First-principles data

| crystal | space group | case | functional | result |
|---|---|---|---|---|
| CuO | No. 131 | lithium-on-copper substitution, 1/16 substitution | MACE-MPA-0 (machine-learned potential) | substitution energy -2.1 eV |
| B2NP | No. 115 | - | DFT-LDA | bulk modulus 237 GPa |
| ordered Al0.75Ga0.25As | No. 215 | - | PET-OMAD-S (machine-learned potential) | volume 23 Å³/atom |
| zinc-blende AlP | F-43m | (110) surface, 15.5 Å film | revPBE+D3(BJ) | electron affinity 4.5 eV |
| wolframite-type O4ScTa(001) | - | 10.3 Å thin film | DFT (PBEsol) | ionization energy 6.8 eV |
| Al5GaN6(10-10) | No. 157 | 14.1 Å thin film | DFT (PBEsol) | electron affinity 3.0 eV |
| Si6Ge5C | C2 | - | PET-OMat-S (machine-learned potential) | volume 19 Å³/atom |
| As2CoNi(11-20) | No. 164 | 3.6 Å thin film | DFT (PBE) | mean distance to the nearest neighbour 2.320 Å; distance between the film's outermost nuclei 2.384 Å; shortest distance between two atoms 2.309 Å |